First-principles data

formula  symmetry  case  method  remark  result
rhombohedral ZnAu3  R-3m  Pt replacing Au (Pt_{Au}) (next to 9 Au and 3 Zn), 8.33% Pt-doped  r2SCAN+SOC  doubtful  average DOS within approximately ±0.4 eV of the Fermi level 0.342 states/eV per atom
tetragonal ZnMoNbTi  P4mm  -  r2SCAN  -  mean atomic volume 16.0 A^3/atom
orthorhombic Pd3TiCa2Sb4  C222  P replacing Sb (P_{Sb}) (site 1 of 3), 1 of 12 replaced  MS-B86bl  doubtful  cell spin magnetic moment 1.337 μB; maximum spin magnetic moment on a single atom 0.434 μB
CaZnIn  P31m  neutral In vacancy (next to 6 Ca and 3 Zn), 27-atom cell, from the pure elements  r2SCAN  -  E_form 0.78 eV
Br2 I1 Ti1  No. 40  neutral titanium-on-iodine antisite, 32-atom host supercell  rVV10  doubtful  cell spin magnetic moment 3.046 μB
rhombohedral AlCrF6(11-20)  R-3  7.4 Å thick film  SevenNet-0 (machine-learned potential)  -  surface formation energy 0.82 J/m^2
TiRu3RhAl3  P4mm  -  SevenNet-0 (machine-learned potential)  -  incompressibility 207 GPa
orthorhombic MoTa2Ti(010)  Immm  4.6 Å thick film  HISS+SOC  doubtful: it includes the strain energy of another functional's geometry  surface formation energy 2.71 J/m^2
trigonal TiInNaF6  P312  O replacing F (O_{F}), 1 of 18 replaced  r2SCAN  -  ΔE_sub 2.18 eV
orthorhombic IrSbS(100)  Pca2_1  6.0 Å thick film  HSE06  -  surface formation energy 1.22 J/m^2
FeMn3  -  thin (0001)-oriented layer, thickness ≈ 12 Å, indexed as {0001} in the underlying hexagonal cell, Co substituted for the outermost Fe  PBEsol  -  average DOS within approximately ±0.2 eV of the Fermi level 1.268 states/eV per atom
orthorhombic In2PtCu3Ce4  Amm2  -  PET-OMat-S (machine-learned potential)  -  mean atomic volume 22.8 A^3/atom
orthorhombic RuTa11(001)  Immm  20.6 Å thick film  PBEsol  -  average DOS within approximately ±0.2 eV of the Fermi level 1.011 states/eV per atom
monoclinic GaTe  C2/m  two-dimensional structure, 1-layer  LDA  -  electron effective mass m* 0.27 mₑ
orthorhombic LiO2(001)  Pbca  7.4 Å thick film  vdW-DF3-opt1  -  VBM depth below vacuum 5.20 eV
hexagonal Pt2Co(10-10)  P-62m  18.9 Å thick film  r2SCAN  -  magnetic moment 0.97 μB/atom
triclinic YPSe4  P-1  two-dimensional structure, 1-layer  LDA  -  VBM depth below vacuum 6.16 eV
rhombohedral Bi2CdK2Rb2  R-3m  Tl replacing Cd (Tl_{Cd}), 1 of 4 replaced  N12  doubtful: it includes the strain energy of another functional's geometry  ΔE_sub 0.73 eV
rhombohedral In8PAs7  R3m  -  MACE-MPA-0 (machine-learned potential)  -  ΔH_f -0.24 eV per atom
hexagonal Ti4C2SbP  P-6m2  Ge replacing Sb (Ge_{Sb}), 1 of 4 replaced  r2SCAN+SOC  -  average DOS within approximately ±0.4 eV of the Fermi level 0.440 states/eV per atom
tetragonal SnCd2GeAs4  I-42m  -  GAM  -  calculated VBM–CBM gap 0.00 eV
monoclinic Au4YLa3Ge4  C2/m  -  r2SCAN  -  ΔH_f -0.96 eV per atom
orthorhombic Pb3SnNb2  Fdd2  -  HSE06  -  ΔH_f 0.02 eV per atom
W2SeTe3  -  Mo replacing W (Mo_{W}) (next to 2 Se and 4 Te) in a sheet, 1 of 12 replaced  HSEsol  doubtful  electron affinity 3.78 eV
monoclinic SnCu2S3  Cc  Pb replacing Cu (Pb_{Cu}) (site 2 of 2), 1 of 12 replaced  r2SCAN  -  a-axis lattice constant 6.686 Å; cell parameter along the b axis 11.62 Å; unit-cell parameter c 6.861 Å; average bond length at the dopant site (4 nearest neighbors) 2.798 Å; volumetric strain based on volume per atom 4.130 %
HfZrS2Se2  C2/m  sheet, 2 layers  HSE03  -  calculated lowest direct bandgap 1.334 eV; m_h* (harmonic average over directions) 0.232 mₑ
orthorhombic RhGeTe(010)  Pbca  9.6 Å thick film  PBEsol  -  surface formation energy 1.14 J/m^2
triclinic Sn2Ge5  P-1  Sb replacing Ge (Sb_{Ge}) (site 2 of 5), 1 of 20 replaced  OFR2  doubtful: it includes the strain energy of another functional's geometry  ΔE_sub 0.52 eV
rhombohedral Ga4Ni3Sr3  R3m  neutral O at an interstitial site (O_{i}), 30-site supercell, all Δμ = 0 relative to the elemental phases  r2SCAN  -  E_form -3.74 eV
tetragonal InCu8(100)  I4/mmm  7.8 Å thick film  r2SCAN  -  surface formation energy 1.57 J/m^2
ZrCuGe  P4/nmm  (001) surface, 13.3 Å film  HSE06  -  calculated VBM–CBM gap 0.00 eV
tetragonal PbBaCl4(101)  P4/mmm  16.3 Å thick film  rSCAN  -  VBM depth below vacuum 7.33 eV